DFT results

SrPb3 [Pm-3m] / DFT-r2SCAN / N(EF) divided by the mean N(E) on the fuller side: 0.44 / average electronic DOS on the fuller side of EF: 0.57 per eV per atom
KNi₅SiAs₂ [P4/mmm, No. 123] / DFT-r2SCAN / E_form: -0.47 eV per atom